Simulation summary

Q: What does r2SCAN meta-GGA give for a near-interface In vacancy at Al2O3 on cation-terminated In0.5Ga0.5As(001) (3.3 Å into the In0.5Ga0.5As from interface 2, the lower cation-terminated (001) face of In0.5Ga0.5As against Al2O3, at a site bonded to 4 As, Fermi level at the VBM of In0.5Ga0.5As, against tetragonal In) (remark: one site in one model; includes a wider rearrangement of the stack; the defect moves or rebonds away from this site; not checked against measurements)?
A: The E^f (q = 0) is 2.64 eV and the E^f (q = -1) is 2.27 eV.

Task: estimate the HSE06 (relaxed in HSE06) result for F interstitial in amorphous In-Ga-Zn-O (In:Ga:Zn = 3:1:1) (site where it relaxes to a fluoride ion in the -1 charge state, d(F–In) = 2.17, 2.29, 2.35 Å, E_F = E_C, μ_F = ½E(F2)) (remark: a learned potential made the glass; not checked against measurements; one site in one model).
Answer: defect formation energy E^f[X^q] for q = -1 -3.13 eV

Q: What does r2SCAN+rVV10//rev-vdW-DF2 give for CH adsorbed on Ir(111) with an O precoverage of 9.7 nm⁻² (1.03 nm² of surface per periodic cell) (remark: the same calculation in rev-vdW-DF2 missed its lab check on clean surfaces; the layer rearranges into a higher form than its reference, and a lower one may exist; the search may have missed a lower arrangement of the layer)?
A: The formation energy referenced to gas-phase CH4 and H2 is 1.51 eV and the change in adsorption energy relative to the clean surface (positive = weaker binding) is 1.09 eV.

Task: estimate the optB88-vdW//rev-vdW-DF2 result for CH2CN on η2-CuAl(001), Al/Cu termination, axes chosen so that b < c < a (remark: the same calculation in rev-vdW-DF2 missed its lab check).
Answer: ΔE_form with CH4, NH3 and H2 gases as the energy reference 1.89 eV

Q: What does HSE06 hybrid DFT give for vacant O site near the junction of SiO2 with the (001) surface of Ge (5.3 Å into the amorphous SiO2 from interface 2, at a site bonded to 2 Si, Fermi level at the VBM of Ge, against O2 molecules) (remark: one site in one model; not checked against measurements)?
A: The E^f (q = +2) is 8.70 eV, the E^f (q = +1) is 8.02 eV and the E^f (q = 0) is 5.03 eV.

Q: What does HSE06 hybrid DFT give for interstitial O near the interface of SiO2 on the polar faces of GaN (0.2 Å into the GaN from interface 1, the Ga face, (0001), of GaN against SiO2, bonded to 4 Ga at charge +2, bonded to 3 Ga at charge -2, Fermi level at the VBM of GaN, against O2 molecules) (remark: one site in one model; includes a wider rearrangement of the stack; the defect moves or rebonds away from this site; its depth differs with its charge; not checked against measurements)?
A: The E^f (q = +2) is -2.12 eV and the E^f (q = +1) is -1.13 eV.

Task: estimate the optB88-vdW//rev-vdW-DF2 result for HCOO adsorbed on Rh(211) precovered with 1.7 hfac per nm² (1.78 nm² cell, hfac: hexafluoroacetylacetonate) (remark: the same calculation in rev-vdW-DF2 missed its lab check on clean surfaces; the layer has a lower arrangement that the search missed; the search may have missed a lower arrangement of the layer).
Answer: ΔE_form with H2O, CH4 and H2 gases as the energy reference 0.51 eV

Task: estimate the optB88-vdW//rev-vdW-DF2 result for CH3O adsorbed on Mo(110) with an O precoverage of 6.2 nm⁻² (1.12 nm² of surface per periodic cell) (remark: the same calculation in rev-vdW-DF2 missed its lab check on clean surfaces).
Answer: ΔE_form with CH4, H2O and H2 gases as the energy reference -0.55 eV and change in adsorption energy relative to the clean surface (positive = weaker binding) 0.09 eV

Q: What does r2SCAN+rVV10//rev-vdW-DF2 give for Al(N(CH3)2)(acac) adsorbed on Al-terminated Ni2Al3(10-11) (acac: acetylacetonate) (remark: the same calculation in rev-vdW-DF2 missed its lab check)?
A: The formation energy w.r.t. Al(s) + CH4(g) + H2O(g) + NH3(g) + H2(g) is 3.24 eV.

Q: What does optB88-vdW//rev-vdW-DF2 give for SiH2Cl adsorbed on the Si-terminated (111) face of C54-type TiSi2 after preadsorption of 5.9 I atoms per nm² (1.36 nm² of surface per periodic cell) (remark: the same calculation in rev-vdW-DF2 missed its lab check on clean surfaces; the layer has a lower arrangement that the search missed)?
A: The ΔE_form with SiH4, HCl and H2 gases as the energy reference is -0.89 eV and the change in adsorption energy relative to the clean surface (positive = weaker binding) is 0.46 eV.

Task: estimate the HSE06 hybrid DFT result for an O vacancy near the interface of Al2SiO5 on GaN(0001) (3.3 Å into the amorphous Al2SiO5 from interface 1, the Ga face, (0001), of GaN against Al2SiO5, at a site bonded to 2 Al + 1 Si, Fermi level at the VBM of GaN, against O2 molecules) (remark: one site in one model; includes a wider rearrangement of the stack; not converged with the cell's size; a lower structure may be missing; not checked against measurements).
Answer: E^f (q = +2) 0.04 eV

Task: estimate the optB88-vdW//rev-vdW-DF2 result for CHC on Al-terminated D0₂₃-ZrAl3(110) (remark: the same calculation in rev-vdW-DF2 missed its lab check).
Answer: formation energy referenced to gas-phase CH4 and H2 3.01 eV

Task: estimate the HSE06 hybrid DFT result for interstitial H near the interface of SiO2 on the polar faces of 4H-SiC (model 3) (1.4 Å into the amorphous SiO2 from interface 1, the Si face, (0001), of 4H-SiC against SiO2, bonded to 1 C at charge +1, bonded to 1 C at charge -1, Fermi level at the VBM of 4H-SiC, against H2 molecules) (remark: one site in one model; its rebonding leaves an atom further out short of a bond; not checked against measurements).
Answer: E^f (q = +1) -1.99 eV and E^f (q = 0) -0.25 eV

Task: estimate the optB88-vdW//rev-vdW-DF2 result for N(CH3)2 adsorbed on Si-terminated NbSi2(10-12) precovered with 5.9 N per nm² (1.53 nm² cell) (remark: the same calculation in rev-vdW-DF2 missed its lab check on clean surfaces; the surface itself rearranges; the layer has a lower arrangement that the search missed).
Answer: ΔE_form with CH4, NH3 and H2 gases as the energy reference 0.47 eV and change in adsorption energy relative to the clean surface (positive = weaker binding) -0.03 eV

Task: estimate the HSE06 hybrid DFT result for Ga replacing Al near the interface of an amorphous Al2O3 layer on amorphous InGa3Zn2O8 (1.2 Å into the amorphous Al2O3 from interface 2, at a site bonded to 4 O, Fermi level at the VBM of amorphous InGa3Zn2O8, against α-Ga and fcc Al) (remark: one site in one model; includes a wider rearrangement of the stack; a hybrid's energy for a metal is a doubtful reference; not checked against measurements).
Answer: E^f (q = 0) 2.84 eV

Q: What does HSE06 hybrid DFT give for interstitial H atom in the vicinity of the a-HfO2/a-Al2O3 interface (1.1 Å deep in amorphous Al2O3 measured from interface 1, site bonded to 1 O for charge +1 and to 1 Al + 1 Hf for charge -1, Fermi level at the VBM of amorphous HfO2, H2 molecules as reservoir) (remark: one site in one model; not checked against measurements)?
A: The E^f (q = 0) is 2.36 eV and the E^f (q = -1) is 4.39 eV.